First-principles data

compound, space group, case, theory, remark, average electron effective mass [m_e], observed
CaSO4, F-43m, at 1 GPa, SCAN, doubtful: the differences between the cells may be largely numerical noise or rounding, 0.72, -
ordered Cs₀.₅K₀.₅GeCl₃, "P4/mmm, #123", -, PBE, doubtful: the result may have an error that comes from the set-up or the analysis, 0.14, -
CSi, "P6₃/mmc, #194", lattice parameters set to GeC values, rev-vdW-DF2, -, 0.14, "unstrained CSi (alpha, wurtzite, P63mc): electron mass = 0.6 m_e (300 K)"
grattarolaite (Fe₃O₇P), -, (0001) plane strained biaxially by +1.2%, PBE, not the ground state; doubtful, 2.72, -
InPO4, P3121, +1.5% shear strain between [1-100] and [11-20], r²SCAN+rVV10, -, 0.48, -
scheelite-type GeO₄Zr, -, -, LDA, -, 0.83, -
AlO₆Sr₂Ta, "P4/mmm, #123", +1.5% biaxial (001) strain at constant perpendicular cell length, PBE, doubtful, 0.44, -
ordered In₁.₅Ga₀.₅S₃, "R3, #146", -, PBEsol+D3(BJ), -, 0.06, -
Ag2GaAlO4, C2/m, on the lattice of Na2GaAlO4, rSCAN, -, 0.29, -
GaH₂O₄Y, "Pm, #6", (001) plane strained biaxially by -3%, PBE, -, 0.40, -
ordered AlTe₀.₅Se₀.₂₅S₀.₂₅, "P3m1, #156", -1% [11̄00] uniaxial strain, PBE+D3(BJ), -, 0.43, -
O₂Ti, "P3₂21, #154", lattice parameters set to SnO₂ values, PBE, -, 1.54, "unstrained O2Ti (anatase, I41/amd): electron mass = 1 m_e (approximate)"